Simulation summary

At the rev-vdW-DF2 level, the band of the Si-O stretch of OH bonded to Si (mixed with the bend of OH bonded to Si; motion of the slab's own bonds; the lower in wavenumber of 2 such; one mode per cell) at the reacting site before the step O-MoOCl3* + H2S → O-MoOCl2(SH)* + HCl (earlier: MoOCl4 binds at O-H and loses Cl as HCl) on hydroxylated (101) face of α-cristobalite SiO$_2$ with 4.9 OH nm⁻² present as single silanols (simulation cell of 1.6 nm²) (remark: not checked against measurements; less sure, as it couples to atoms that were held) shows an I$_{IR}$ per cell (E ⊥ surface) of 31 km/mol.